Simulation summary

crystal, system, method, remark, optical dielectric constant normal to the c-axis, εzz^∞ (z ∥ c)
wurtzite Al0.67Sc0.33N with Gd on 8.33% of the cation sites, "stress-free, one quasi-random Al28Sc16Gd4N48 cell", LDA, the same calculation in r2SCAN+rVV10 missed its lab check, 5.73, 5.96